Computed values

With r²SCAN, we obtain for cleavage through a sheet of P on Cu sites in the (111) plane of Cu (space group #225) (4.52 P per nm² or 1 per 4 primitive cells of the plane, neutral cell, cut between atomic planes 2.06 Å apart) an unrelaxed separation energy at an opening displacement of 0.25 Å of 0.231 J/m², an unrelaxed separation energy at an opening displacement of 0.45 Å of 0.575 J/m², an unrelaxed separation energy at an opening displacement of 0.65 Å of 0.929 J/m², an unrelaxed separation energy at an opening displacement of 0.9 Å of 1.318 J/m², an unrelaxed separation energy at an opening displacement of 1.4 Å of 1.859 J/m² and an unrelaxed separation energy at an opening displacement of 2.2 Å of 2.255 J/m².
With PBEsol, we obtain for cleavage through a sheet of Ni on Co sites in the (0001) plane of Co (space group P63/mmc) (4.78 Ni per nm² or 1 per 4 primitive cells of the plane, neutral cell, cut between atomic planes 1.98 Å apart) an unrelaxed separation energy at an opening displacement of 0.25 Å of 0.432 J/m², an unrelaxed separation energy at an opening displacement of 0.45 Å of 1.097 J/m², an unrelaxed separation energy at an opening displacement of 0.53 Å of 1.386 J/m², an unrelaxed separation energy at an opening displacement of 0.65 Å of 1.817 J/m², an unrelaxed separation energy at an opening displacement of 0.9 Å of 2.642 J/m² and an unrelaxed separation energy at an opening displacement of 1.4 Å of 3.845 J/m².
With r²SCAN, we obtain for cleavage through a sheet of Os on Al sites in the (111) plane of Al (space group #225) (3.63 Os per nm² or 1 per 4 primitive cells of the plane, neutral cell, cut between atomic planes 2.30 Å apart) an unrelaxed separation energy at an opening displacement of 0.25 Å of 0.192 J/m², an unrelaxed separation energy at an opening displacement of 0.45 Å of 0.515 J/m², an unrelaxed separation energy at an opening displacement of 0.51 Å of 0.620 J/m², an unrelaxed separation energy at an opening displacement of 0.65 Å of 0.863 J/m², an unrelaxed separation energy at an opening displacement of 0.9 Å of 1.244 J/m² and an unrelaxed separation energy at an opening displacement of 1.4 Å of 1.744 J/m².
With r²SCAN, we obtain for cleavage through a sheet of interstitial Li in the (111) plane of Si (space group #227) (1.95 Li per nm² or 1 per 4 primitive cells of the plane, neutral cell, cut between atomic planes 2.36 Å apart) an unrelaxed separation energy at an opening displacement of 2.2 Å of 2.625 J/m² and an energy per unit area to pull the two halves far apart without relaxation of 2.857 J/m².
Calculations on cleavage on the (311) plane of Al2MgO4 (space group #227) (spinel structure, a cut that shares one atomic plane's atoms between the two sides, with O outermost on both sides) with r²SCAN (remark: this cut was chosen for its relaxed work, and a flat one may break fewer bonds) yield an unrelaxed separation energy at an opening displacement of 1.05 Å of 3.324 J/m², an unrelaxed separation energy at an opening displacement of 1.4 Å of 4.173 J/m², an unrelaxed separation energy at an opening displacement of 1.9 Å of 4.940 J/m², an unrelaxed separation energy at an opening displacement of 2.6 Å of 5.470 J/m² and an unrelaxed separation energy at an opening displacement of 3.6 Å of 5.694 J/m².
With r²SCAN, we obtain for cleavage on the (100) plane of WSi2 (space group #139) (C11b structure, cut between atomic planes 1.61 Å apart, with W and Si outermost on both sides) an unrelaxed separation energy at an opening displacement of 1.4 Å of 4.606 J/m², an unrelaxed separation energy at an opening displacement of 1.9 Å of 5.349 J/m², an unrelaxed separation energy at an opening displacement of 2.6 Å of 5.816 J/m², an unrelaxed separation energy at an opening displacement of 3.6 Å of 6.023 J/m² and an energy per unit area to pull the two halves far apart without relaxation of 6.096 J/m².
Calculations on cleavage on the (100) plane of PbS (space group Fm-3m) (cut between atomic planes 2.99 Å apart, with Pb and S outermost on both sides) with r²SCAN yield an unrelaxed separation energy at an opening displacement of 1.4 Å of 0.489 J/m², an unrelaxed separation energy at an opening displacement of 1.9 Å of 0.566 J/m², an unrelaxed separation energy at an opening displacement of 2.6 Å of 0.605 J/m², an unrelaxed separation energy at an opening displacement of 3.6 Å of 0.632 J/m² and an energy per unit area to pull the two halves far apart without relaxation of 0.641 J/m².
With r²SCAN, we obtain for cleavage on the (210) plane of NaCl (space group Fm-3m) (cut between atomic planes 1.25 Å apart, with Na and Cl outermost on both sides) an unrelaxed separation energy at an opening displacement of 1.05 Å of 0.362 J/m², an unrelaxed separation energy at an opening displacement of 1.4 Å of 0.469 J/m², an unrelaxed separation energy at an opening displacement of 1.9 Å of 0.574 J/m², an unrelaxed separation energy at an opening displacement of 2.6 Å of 0.653 J/m², an unrelaxed separation energy at an opening displacement of 3.6 Å of 0.696 J/m² and an energy per unit area to pull the two halves far apart without relaxation of 0.713 J/m².
Calculations on cleavage on the (10-10) plane of Al2O3 (space group #167) (corundum-type structure, cut between atomic planes 1.15 Å apart, with O outermost on both sides) with r²SCAN yield an unrelaxed separation energy at an opening displacement of 0.15 Å of 0.266 J/m², an unrelaxed separation energy at an opening displacement of 0.3 Å of 0.896 J/m², an unrelaxed separation energy at an opening displacement of 0.45 Å of 1.692 J/m², an unrelaxed separation energy at an opening displacement of 0.52 Å of 2.083 J/m², an unrelaxed separation energy at an opening displacement of 0.6 Å of 2.531 J/m² and an unrelaxed separation energy at an opening displacement of 0.8 Å of 3.592 J/m².
With r²SCAN, we obtain for cleavage on the (111) plane of SiC (space group F-43m) (cut between atomic planes 1.89 Å apart, with Si outermost on one side and C on the other) an unrelaxed separation energy at an opening displacement of 0.15 Å of 0.300 J/m², an unrelaxed separation energy at an opening displacement of 0.3 Å of 0.976 J/m², an unrelaxed separation energy at an opening displacement of 0.45 Å of 1.806 J/m², an unrelaxed separation energy at an opening displacement of 0.51 Å of 2.152 J/m², an unrelaxed separation energy at an opening displacement of 0.6 Å of 2.670 J/m² and an unrelaxed separation energy at an opening displacement of 0.8 Å of 3.773 J/m².
With r²SCAN, we obtain for cleavage through a sheet of Be on Ru sites in the (0001) plane of Ru (space group #194) (3.95 Be per nm² or 1 per 4 primitive cells of the plane, neutral cell, cut between atomic planes 2.13 Å apart) an unrelaxed separation energy at an opening displacement of 0.25 Å of 0.443 J/m², an unrelaxed separation energy at an opening displacement of 0.45 Å of 1.116 J/m², an unrelaxed separation energy at an opening displacement of 0.52 Å of 1.367 J/m², an unrelaxed separation energy at an opening displacement of 0.65 Å of 1.833 J/m², an unrelaxed separation energy at an opening displacement of 0.9 Å of 2.666 J/m² and an unrelaxed separation energy at an opening displacement of 1.4 Å of 3.912 J/m².
With r²SCAN, we obtain for cleavage on the (110) plane of Ag (space group #225) (cut between atomic planes 1.45 Å apart) an unrelaxed separation energy at an opening displacement of 1.4 Å of 1.398 J/m², an unrelaxed separation energy at an opening displacement of 1.9 Å of 1.738 J/m², an unrelaxed separation energy at an opening displacement of 2.6 Å of 2.005 J/m², an unrelaxed separation energy at an opening displacement of 3.6 Å of 2.153 J/m² and an energy per unit area to pull the two halves far apart without relaxation of 2.202 J/m².
Calculations on cleavage through a sheet of interstitial H in the (10-10) plane of Si3N4 (space group #176) (β-Si3N4-type structure, 4.53 H per nm² or 1 per primitive cell of the plane, neutral cell, cut between atomic planes 1.24 Å apart, with Si outermost on both sides) with r²SCAN yield an unrelaxed separation energy at an opening displacement of 0.25 Å of 0.713 J/m², an unrelaxed separation energy at an opening displacement of 0.4 Å of 1.451 J/m², an unrelaxed separation energy at an opening displacement of 0.45 Å of 1.705 J/m², an unrelaxed separation energy at an opening displacement of 0.65 Å of 2.669 J/m², an unrelaxed separation energy at an opening displacement of 0.9 Å of 3.645 J/m² and an unrelaxed separation energy at an opening displacement of 1.4 Å of 4.704 J/m².
With r²SCAN, we obtain for cleavage on the (111) plane of CoSi2 (space group #225) (fluorite-type structure, cut between atomic planes 1.53 Å apart, with Si outermost on both sides) an unrelaxed separation energy at an opening displacement of 1.4 Å of 3.000 J/m², an unrelaxed separation energy at an opening displacement of 1.9 Å of 3.231 J/m², an unrelaxed separation energy at an opening displacement of 2.6 Å of 3.357 J/m², an unrelaxed separation energy at an opening displacement of 3.6 Å of 3.435 J/m² and an energy per unit area to pull the two halves far apart without relaxation of 3.464 J/m².
Calculations on cleavage on the (11-20) plane of WC (space group P-6m2) (WC-type structure, cut between atomic planes 1.46 Å apart, with W and C outermost on both sides) with r²SCAN (remark: r2SCAN probably overstates the clean faces' magnetism) yield an unrelaxed separation energy at an opening displacement of 1.05 Å of 5.900 J/m², an unrelaxed separation energy at an opening displacement of 1.4 Å of 7.298 J/m², an unrelaxed separation energy at an opening displacement of 1.9 Å of 8.282 J/m², an unrelaxed separation energy at an opening displacement of 2.6 Å of 8.830 J/m², an unrelaxed separation energy at an opening displacement of 3.6 Å of 9.097 J/m² and an energy per unit area to pull the two halves far apart without relaxation of 9.196 J/m².
Calculations on cleavage on the (211) plane of ZrC (space group #225) (a cut that shares one atomic plane's atoms between the two sides, with C outermost on one side and Zr on the other) with r²SCAN (remark: r2SCAN probably overstates the clean faces' magnetism; this cut was chosen for its relaxed work, and a flat one may break fewer bonds) yield an unrelaxed separation energy at an opening displacement of 1.05 Å of 4.433 J/m², an unrelaxed separation energy at an opening displacement of 1.4 Å of 5.928 J/m², an unrelaxed separation energy at an opening displacement of 1.9 Å of 7.477 J/m², an unrelaxed separation energy at an opening displacement of 2.6 Å of 8.345 J/m², an unrelaxed separation energy at an opening displacement of 3.6 Å of 8.752 J/m² and an energy per unit area to pull the two halves far apart without relaxation of 8.985 J/m².